Computed values

Crystal & Symmetry & Case & Method & Density of states within about 0.2 eV of the Fermi level [states/eV per atom] \\
\hline
CoGa$_2$Al$_6$ & Immm & (001) surface, 18.7 Å thin film & LDA & 0.366 \\